DFT results

## amorphous InGaZnO4 of low density (4.75 g/cm³), In atom (bonded to 5 O; 3.46 Å from the defect) at an O vacancy holding one H (charge +1; as H on metal; the missing O was bonded to 2 In and 1 Ga; nearest metals Ga at 1.8 Å, In at 2.3 Å, In at 2.7 Å, Zn at 3.2 Å and In at 3.5 Å)
HSE06 on r2SCAN geometries results
remark: such values missed their lab check, which had only other elements; a learned potential made the glass
indium-115 quadrupolar coupling C_Q: -135 MHz